Compound  Space group  Case  Method  Electronic density of states near the Fermi level (within about 0.2 eV) [states/eV per atom]
Co3CuInSn  P3m1  -  PBEsol+SOC  0.632
NbMoAs3  No. 12  -2.4% (100) biaxial strain  GAM  0.494